DFT results

crystal & symmetry & theory & ΔH$_f$ [eV atom⁻¹] & observed \\
\hline
F16 Ge1 Zn7 & C2 & r²SCAN & -2.5 & - \\
Ti2V2AlC3 & P63/mmc & r²SCAN & -0.8 & - \\
Sc4NbC4 & C2/m & r²SCAN & -0.7 & - \\
ZrTe & P-3m1 & r²SCAN & -0.9 & - \\
Ge1 O3 Zn1 & C2/m & r²SCAN & -1.8 & - \\
As6 Se17 Ta49 & Pm & r2SCAN+rVV10 & -0.5 & - \\
Pb1 S4 Sc2 & Fd-3m & r2SCAN+rVV10 & -1.7 & - \\
Hg1 Pd5 & C2/m & LDA & -0.1 & - \\
Ag4 Sb2 Sn1 Te8 Y1 & C2/m & r²SCAN & -0.3 & - \\
LaLuB2O6 & P21/c & r²SCAN & -3.3 & - \\
H2 K7 La5 O10 & R-3m & r²SCAN & -2.4 & - \\
C1 Dy2 F2 & P-3m1 & r²SCAN & -2.7 & - \\
Al1 Ir3 Ti2 & P-3m1 & r²SCAN & -0.9 & - \\
Ba1 Bi1 In1 S4 & Pnma & r2SCAN+rVV10 & -1.2 & - \\
Ni1 O6 V2 & C2/m & r2SCAN+U & -2.1 & - \\
Ba3 Mg1 O4 & R-3c & r²SCAN & -2.7 & - \\
Al17 H3 P18 & Cm & r²SCAN & -0.6 & - \\
KSrCaNF2 & P3m1 & r²SCAN & -2.4 & - \\
CsAsSe2 & C2/c & r²SCAN & -0.8 & - \\
Ti2Ga2O & P63/mmc & r²SCAN & -1.3 & - \\
Cu5Ga3Te6I2 & I-43m & r2SCAN+rVV10 & -0.3 & - \\
Ga2S3 & Cmc21 & r²SCAN & -0.8 & Ga2S3 (Cc): formation enthalpy = -122.8 kcal/mol (298 K) \\
Ba1 F1 K1 Te1 & P4/nmm & r2SCAN+rVV10 & -2.5 & - \\
olivine-type Ca$_2$SnS$_4$ & - & r2SCAN+rVV10 & -1.6 & - \\
As4 Cd1 Ga2 Si1 & I-4 & r2SCAN+rVV10 & -0.3 & - \\
Ho1 Sc1 Se1 & P4/nmm & r²SCAN & -1.3 & - \\
Mg12SbTe10I & P-42m & r2SCAN+rVV10 & -1.0 & - \\
Ti4SnGe6TcF32 & Cm & r2SCAN+rVV10 & -2.8 & - \\
Al2 As3 Ga1 Ge1 Si1 & R3m & r²SCAN & -0.4 & - \\
Bi2 Pb1 Te7 & P-3m1 & r2SCAN+rVV10 & -0.2 & - \\
Al1 La1 N2 & Pna2$_1$ & r²SCAN & -1.5 & - \\
eulytine (Bi$_4$Si$_3$O$_{12}$) & - & r²SCAN & -2.2 & - \\